First-principles data

Q: What does ωB97M-V//r2SCAN+rVV10 give for adsorbed CO on a dried amorphous SiO2 surface having strained, exposed Si atoms and 1.4 free OH groups per nm² (coverage 0.69 per nm², intact) (remark: the same calculation in r2SCAN+rVV10 missed its lab check; one small patch, and a learned potential made the glass; the surface is metastable, as it has a lower form; at best metastable, as a reacted form is lower in r2SCAN+rVV10)?
A: The energy of adsorption, negative when adsorption is favorable is -0.25 eV.

Task: estimate the RPBE ΔSCF on r2SCAN+rVV10 geometries result for a surface Ir atom (bonded to 9 Ir, and to N and Ti of the adsorbate; 0.2 Å above the adsorbate-free surface's top heavy atom) beside intact adsorbed Ti(NMe2)4 on adsorbate-free Ir (111) facet (coverage 0.98 per nm²) (remark: its lab check passed, but had no case like this).
Answer: Ir 4f7/2 core-level binding energy (CLBE, Fermi-level reference, aligned to one measured peak) 60.66 eV and Ir 4f7/2 BE shift from the substrate signal -0.15 eV

Task: estimate the r2SCAN+rVV10 result for Gd/Ta co-substituted Pca2₁ HfO2 (Gd on 12.5% of cation sites, Ta on 12.5% of cation sites) (stress-free, one quasi-random Hf24Gd4Ta4O64 cell, single domain, axis 1 the long one and 3 along the polarization as counted from fluorite) (remark: not checked against measurements).
Answer: piezoelectric constant e33 -1.71 C m⁻², piezoelectric constant e31 -1.91 C m⁻², piezoelectric constant e32 -1.59 C m⁻², piezoelectric constant e15 -0.28 C m⁻² and piezoelectric constant e24 0.73 C m⁻²

Task: estimate the rev-vdW-DF2 on r2SCAN+rVV10 geometries result for lone sodium atom on a free-standing one-layer InSe membrane with one missing Se atom in the top face (remark: not checked against measurements).
Answer: through-sheet diffusion barrier from above, starting at the landing site 1.92 eV and through-sheet diffusion barrier from below, starting at the landing site 2.21 eV

Task: estimate the LAK ΔSCF on r2SCAN geometries result for an O atom (neighbours In at 2.08 Å (which has 4 O), In at 2.10 Å (5 O), In at 2.23 Å (5 O), In at 2.56 Å (6 O)) in amorphous InGaZnO4 with a low mass density of 4.75 g cm⁻³ (defect-free, quenched sample 1) (remark: not checked against measurements; a learned potential made the glass).
Answer: oxygen 1s core-level binding energy minus its mean value in the film without defects -0.06 eV

Q: What does rev-vdW-DF2//r2SCAN+rVV10 give for the reaction O-H* + Mo(PhEt)2 → O-Mo(PhEt)(PhEt·H)* (Mo(PhEt)2 = bis(ethylbenzene)molybdenum) at a full inhibitor layer of butylphosphonic acid (bound by BuPO3H2 + OH* → PC4H10O3* + H2O; 5.4 per nm²) on amorphous Al2O3 surface bearing 7.2 OH groups per nm² (1.11 nm² cell) (remark: not checked against measurements; a surface atom is drawn up, over an unknown barrier; from a constrained structure, not a true saddle; one patch of a glass that a learned potential made; the reference layer relaxed to a lower form; the slab has a lower form)?
A: The apparent activation energy relative to the separated reactants is 15.89 eV and the ΔE‡ shift of the TS level by the inhibitor (inhibited − uninhibited, best site on each) is 15.43 eV.

Task: estimate the ωB97M-V/SMD//B3LYP-D4 with no outer waters result for the aqueous conversion of [TeO2(OH)4]²⁻ (octahedral, singlet) to [TeO4]²⁻ (tetrahedral, singlet) (balanced by liquid water) (remark: not checked against measurements).
Answer: standard Gibbs energy change at 25 °C -10.7 kJ mol⁻¹

Q: What does HSE06 on r2SCAN+rVV10 geometries give for 2H-phase MoS2 (P63/mmc) with 4.17% Nb-for-Mo substitution (dopant concentration 7.7×10²⁰ cm⁻³) (bulk layered crystal, periodic array of neutral dopants, at the undoped r2SCAN+rVV10 lattice, no spin-orbit coupling) (remark: this method missed its lab check)?
A: The optical effective mass of the undoped host at the same hole concentration in the rigid-band approximation is 0.802 m₀ and the unscreened free-carrier plasma energy from rigid emptying of the undoped host's valence bands to the same hole concentration is 1.15 eV.